Computed values

- LaCo₂Zn (space group R3m): DFT (r2SCAN) site-resolved magnetic moment (La) -0.09 μ_B, site-resolved magnetic moment (Zn) -0.03 μ_B
- AgCu₂PdCl₆ (space group P-1): r²SCAN+U+rVV10 D(EF) 0.25 per eV per atom
- Y2BiSb (space group I41/amd): r²SCAN+rVV10 atomic volume 30.4 A^3/atom
- Tl₃RuBr₆ (space group P2₁/c): r²SCAN+rVV10 mean energy of the filled bromine 4p states measured from the valence band edge -2.84 eV